Computed values

At the PBE+rVV10L level, rock-salt ZrN (Fm-3m) (remark: without LO-TO splitting) shows a highest optical phonon frequency at Γ of 486 1/cm.